With HSE, we obtain for V_O with 2 added H near the a-ZrO2/a-Al2O3 interface (0.1 Å into the amorphous Al2O3 from interface 1) (remark: one site in one model; the passivant doesn't stay bonded at the defect; includes a wider rearrangement of the stack; this method missed its lab check) a thermodynamic transition level ε(+4/+2) relative to the valence band maximum of amorphous ZrO2 of 3.19 eV.